- N-decorated O vacancy near the interface of amorphous HfO2 on amorphous InGa3Zn2O8, 2.0 Å into the a-HfO2 from interface 1: r2SCAN meta-GGA (remark: one site in one model; one charge is only metastable; includes a wider rearrangement of the stack; the same calculation in HSE06 missed its lab check) +4/+3 CTL referenced to the VBM of amorphous InGa3Zn2O8 2.18 eV, +4/-1 CTL referenced to the VBM of amorphous InGa3Zn2O8 1.84 eV, +3/+2 CTL referenced to the VBM of amorphous InGa3Zn2O8 2.32 eV, +1/0 CTL referenced to the VBM of amorphous InGa3Zn2O8 2.00 eV
- gas-phase reaction Ga(NiPr2)3 → Ga(NiPr2)2 + NiPr2: a collision-limit estimate on PBE0-D3(BJ) (remark: not checked against measurements) upper limit of log10 k∞ (k∞ in s⁻¹) at 200 °C -8.0, upper limit of log10 k∞ (k∞ in s⁻¹) at 300 °C -2.8, upper limit of log10 k∞ (k∞ in s⁻¹) at 400 °C 0.8
- aqueous conversion of [SnCl(H2O)3]⁺ (seesaw, singlet) to [SnCl(H2O)2]⁺ (trigonal pyramidal, singlet), liquid water as the balancing species: LC-ωPBE-D3(BJ)/SMD//B3LYP-D4 with no outer waters (remark: not checked against measurements) ΔG°(25 °C) 2.5 kJ/mol
- Zr5Sb4 (P63/mcm), r2SCAN-relaxed structure: HSE06 hybrid DFT areal ballistic conductance for transport normal to the (0001) plane 0.491 ×10¹⁵ S/m², areal ballistic conductance for transport normal to the (10-10) plane 0.305 ×10¹⁵ S/m², areal ballistic conductance for transport normal to the (11-20) plane 0.308 ×10¹⁵ S/m², areal ballistic conductance for transport normal to the (10-11) plane 0.446 ×10¹⁵ S/m²
- alpha-quartz SiO2, Ir_i, ground-state configuration in each charge state: r2SCAN meta-GGA (remark: the supercell may bias an open shell's anisotropy; not checked against measurements) biaxial strain coefficient of the formation energy, (001) plane, tensile strain positive, charge state q = 0 -95 meV/%, strain sensitivity of the defect formation energy under [100] uniaxial tensile stress, signed minimum over orientations (q = 0) -53 meV/%, highest slope of formation energy vs. tensile strain among defect orientations, uniaxial stress along [100], charge 0 -30 meV/%
- InGaZnO4 in the amorphous phase, O atom (bonded to 1 In, 1 Ga and 2 Zn; 2.99 Å from the defect) at interstitial H (charge +1; as a hydroxyl; nearest metals Ga at 2.4 Å, Zn at 2.5 Å, Zn at 2.7 Å, Zn at 2.8 Å and Ga at 3.0 Å): LAK on r²SCAN geometries (remark: such values missed their lab check; a learned potential made the glass) C_Q (e²qQ/h) of ¹⁷O -2.39 MHz
- non-polar orthorhombic (Pbcn) HfO2 with uncompensated vacancies on 6.25% of the O sites, stress-free, Hf32O60 cell: r2SCAN meta-GGA (remark: not checked against measurements) energy referenced to the polar Pca21 structure 63.6 meV per formula unit
- the gas-phase dissociation [InCl3]2 → InCl3 + InCl3: ωB97M-V//ωB97X-D3(BJ) (remark: not checked against measurements) D_0 1.30 eV
- V6Si5 (Ibam): RPBE//rev-vdW-DF2 (remark: not checked against measurements) Gibbs formation energy at 200 °C, harmonic phonons -0.503 eV per atom, Gibbs formation energy at 300 °C, harmonic phonons -0.498 eV per atom, Gibbs formation energy at 400 °C, harmonic phonons -0.493 eV per atom
- the aqueous cleavage of the Mo-O bond of MoO2(OH)-OMoO2OH (a cluster model of MoO3) by F⁻, 3 further explicit waters, etchant at 1 mol/L, a path on which the metal first binds the new group: B3LYP-D4/C-PCM (remark: this method missed its lab check; the vibrations don't confirm a saddle; the metal has fewer neighbors than in many solids, so may react far more easily than its film; the metal may hold too few waters; ωB97M-V's barriers on metals are below measured ones; forms with a further bridge, which can be much lower, were left out) Gibbs free energy rise ΔG (25 °C, between the two barrier-defining points of ωB97M-V) 22.2 kJ/mol
- fourth transition state in the aqueous cleavage of the Si-O bond of SiF3-OSi(OH)3 (a cluster model of SiO2) by H3PO4 with H3O⁺, 3 further explicit waters, etchant at 1 mol/L, its parts already together, associative path; at this point: Si-O breaks: B3LYP-D4/C-PCM Si–O_LG distance (LG: leaving group) 3.023 Å, imaginary frequency magnitude 44 cm^-1
- amorphous In-Ga-Zn oxide (In:Ga:Zn = 3:1:1), In atom (bonded to 5 O at 2.07 to 2.32 Å), defect-free, quenched sample 4: r2SCAN meta-GGA (remark: such values missed their lab check, which had only other elements; a learned potential made the glass; the sign means little, as η is near 1) indium-115 quadrupolar coupling C_Q 201 MHz, quadrupole asymmetry parameter η 0.90
- vacancy-compensated Al-doped Pca2₁ Hf0.5Zr0.5O2, Al on 6.25% of cation sites and vacancies on 1.56% of O sites, +2% biaxial strain relative to the polar phase's (001) plane, lowest-energy orientation for this phase, one Hf15Zr15Al2O63 SQS cell: DFT (PBEsol) (remark: not checked against measurements) shortest axis of the pseudocubic unit cell 4.957 Å, second-longest pseudocubic lattice parameter 5.115 Å, longest pseudocubic axis 5.335 Å
- O interstitial in an amorphous Ga-Zn mixed oxide (Ga:Zn = 1:1 by moles of metal), site of a peroxide dumbbell at defect charge 0, one O lying 1.88 Å from Ga and 1.99 Å from Zn, its partner 1.98 and 1.98 Å from two Zn atoms: HSE06 (relaxed in HSE06) (remark: a learned potential made the glass; not checked against measurements, and a related check on crystals missed; one site in one model) effective U parameter (correlation energy) -0.70 eV
- amorphous Al2O3 with 7.2 F per nm², reaction SiMe3(NMe2) → SiMe3* + NMe2* (SiMe3(NMe2) = (dimethylamino)trimethylsilane), 1.11 nm² cell, gas at 10 Pa: transition-state theory on optB88-vdW//r²SCAN+rVV10 (remark: r2SCAN+rVV10 missed its lab check on sticking probabilities; a product has no bond to the surface, and might desorb; one patch of a glass that a learned potential made; the product can fall back, so it assumes a further step that takes 1 s; the slab has a lower form; with estimated vibrations) log₁₀ of the net reaction rate per surface site (s⁻¹) at 150 °C, side reactions ignored -12.2, log₁₀ of the net reaction rate per surface site (s⁻¹) at 250 °C, side reactions ignored -8.8, log₁₀ of the net reaction rate per surface site (s⁻¹) at 350 °C, side reactions ignored -7.9, log₁₀ of the net reaction rate per surface site (s⁻¹) at 450 °C, side reactions ignored -8.8
- amorphous In-Ga-Zn oxide (In:Ga:Zn = 1:3:6), O atom (bonded to 2 Ga and 1 Zn; 2.73 Å from the defect) at an O vacancy (charge 0; the missing O was bonded to 2 Ga and 1 Zn; nearest metals Ga at 1.3 Å, Ga at 1.3 Å, Zn at 3.0 Å, Zn at 3.0 Å and Zn at 3.5 Å): r2SCAN meta-GGA (remark: such values missed their lab check; a learned potential made the glass; includes a lasting rearrangement of the glass) C_Q (e²qQ/h) of ¹⁷O 5.61 MHz, quadrupole asymmetry parameter η 0.42
- Ba-doped m-ZrO2 (P21/c), 3.12 cat% Ba, with 1.56% compensating O vacancies, +2% biaxial strain relative to the polar phase's (001) plane, lowest-energy orientation for this phase, one Zr31BaO63 SQS cell: r2SCAN meta-GGA (remark: not checked against measurements) computed band gap (counting any defect levels) 4.2 eV
- amorphous SiOCN with 11% H (modelled as Si40O40N18C10H14), one H2O molecule, at one cell's bottleneck, in a ring of 10 Si, 3 C, 2 N and 5 O atoms, centred 2.29 Å from the nearest atom of the undisturbed glass, closest contact H to O 1.59 Å: r²SCAN+rVV10 (remark: the glass is a bond-switching model; for the intact gas, which may also react with the glass) jump distance 4.1 Å, maximum net host-atom displacement Δr_max for the jump 0.2 Å, barrier height of that single hop above the higher of its two minima, at coarser numerical settings 0.41 eV, barrier height of that single hop above the lower of its two minima, at coarser numerical settings 0.61 eV
- Ca-Ta co-doped h-BN-like GaN (33.3% Ca, 16.7% Ta of cation sites), constrained to be planar, zero pressure, one Ga24Ca16Ta8N48 SQS: DFT-LDA (remark: not checked against measurements) a-axis length 3.642 Å, lattice constant c 4.449 Å
- SnO2 glass, reaction Sn-O + HF → Sn-F + H-O of one molecule with one Sn-O bond, for one 1.93 Å Sn–O bond chosen for its low-energy transition state, attacked Sn coordinated by 5 O, leaving O by 2 Sn, Sn–O–Sn angle 141°: r²SCAN+rVV10 (remark: this method missed its lab check on reaction energies; a learned potential made the glass; other bonds change too; the search is unsure in glasses with a metal; the molecule falls apart with no barrier; the attacked bond doesn't fully break) reaction Gibbs energy at 25 °C and 1 bar partial pressure of each gas -1.13 eV, reaction Gibbs energy at 400 °C and 1 bar partial pressure of each gas -0.51 eV, reaction Gibbs energy at 900 °C and 1 bar partial pressure of each gas 0.29 eV
- Σ65 (810)[001] symmetric tilt grain boundary in fcc Rh: RPBE (remark: not checked against measurements) work of separation 3.08 J/m2
- gas-phase reaction Mo(vinyl)F5 → MoF5 + vinyl: r²SCAN-D4//PBE0-D3(BJ) (remark: not checked against measurements) bond dissociation enthalpy, ΔH_298 157.4 kJ/mol
- F (isolated adatom) on TaN (cubic phase, bare (100) surface, distorted): transition-state theory on RPBE with rev-vdW-DF2's prefactor (remark: the same calculation in r2SCAN+rVV10 missed its lab check on barriers; a soft, vacancy-free slab, unlike the real crystal) k_hop per path along the easiest direction (T = 25 °C) 0.00037 s⁻¹, k_hop per path along the easiest direction (T = 100 °C) 0.62 s⁻¹, k_hop per path along the easiest direction (T = 250 °C) 3000 s⁻¹, k_hop per path along the easiest direction (T = 400 °C) 340000 s⁻¹
- Hf3Cu4Si4 (Immm), r2SCAN structure, axes a < b < c: r²SCAN + Boltzmann transport with a constant relaxation time (remark: this method missed its lab check on Hall coefficients for a constant mean free path) ordinary Hall effect (OHE) coefficient in a weak a-axis magnetic field at 295 K (negative for electrons) 0.030 ×10⁻¹⁰ m³/C, ordinary Hall coefficient R0 at 295 K in a weak field parallel to b (negative for electron-like carriers) 3.53 ×10⁻¹⁰ m³/C, weak-field ordinary Hall constant at 295 K for a c-axis field (positive if hole-like) 7.27 ×10⁻¹⁰ m³/C, ordinary RH at 295 K (low-field limit, directional average, negative if electron-like) 3.61 ×10⁻¹⁰ m³/C
- C40 NbSi2 (P6222): DFT (PBEsol) (remark: not checked against measurements) ħ²ω_p² (Drude, E ∥ a) 9.15 eV², c-axis Drude plasma energy squared 15.7 eV²
- solid Ti(C6H6NO)2(NMe2)2 (C6H6NO has SMILES Cc1cccc([O-])n1), crystalline molecular solid, P-1 symmetry, primitive-cell Z = 2: PBE0-D4//rev-vdW-DF2 (remark: the same calculation in rev-vdW-DF2 missed its lab check on differences between like compounds) electronic sublimation energy (no vibrational corrections) 112.4 kJ/mol, enthalpy of sublimation at 298 K, estimated as the static sublimation energy minus 2RT 107.5 kJ/mol, van der Waals (D4) contribution to the static-lattice sublimation energy 128.8 kJ/mol
- Si0.5Ge0.5(100)-(2×1), with one H on each dimer atom, etch step (*Ge)2(*SiH)GeH + HF(g) → (*Ge)2GeHF + *SiH2 (HF breaking the Ge-Si dimer bond), 1.22 nm² cell: ωB97M-V//r²SCAN+rVV10 (remark: not checked against measurements; one random arrangement of the alloy) adsorption energy of the unreacted molecule (negative = exothermic) -0.15 eV, reaction energy from the separated reactants to the product -0.51 eV
- PtAl (P213), freestanding 0.73-nm-thick (100)-oriented thin film, 6 atomic layers thick, both Al/Pt surface layers 0.92 Å above the subsurface Al/Pt layer as cut: PBEsol on rescaled r²SCAN geometries (remark: this method missed its lab check on elements' work functions) electron work function 4.62 eV
- HfCp2Me2 adsorbed on bare Co(0001), associative (non-dissociative) adsorption at 1.19 nm⁻²: rev-vdW-DF2 (remark: the same calculation in r2SCAN+rVV10 missed its lab check) ΔE_ads (negative means binding) -1.02 eV
- 4H-SiC(0001), with one H on each top Si atom, after adsorbing 6.1 HF per nm², 0.98 nm² surface cell: HSE06//r²SCAN+rVV10 (remark: a rebuilt layer, which a real surface needn't reach; on the hexagonally stacked one of this polytype's two terraces; r2SCAN+rVV10 missed its lab check on level shifts) vacuum-level shift ΔE_vac from the unmodified surface, with the slab-interior potential as reference 0.77 eV
- the reaction cyclo[CH(O)CH2CH2CHCHCH]* → chd* + O* on Ru(10-11), chd: 1,3-cyclohexadiene: optB88-vdW//rev-vdW-DF2 (remark: not checked against measurements) reaction energy E_rxn, non-interacting separate adsorbates -0.85 eV
- FSG (SiOF) with 7 at.% F (modeled as Si36F8O68), one HCl molecule, at the bottleneck of one simulation cell, within a ring of 8 Si and 8 O, centered 2.35 Å from the nearest atom of the unperturbed glass, shortest contact H···O 1.61 Å: transition-state theory on r²SCAN+rVV10 (remark: not checked against measurements; the glass is a bond-switching model; may hold only below about 10^5 Pa; uncertain by an order of magnitude or more; a real film may be far more permeable) log₁₀[P/(mol m⁻¹ s⁻¹ Pa⁻¹)] (that cell, dilute gas, 25 °C) -23.3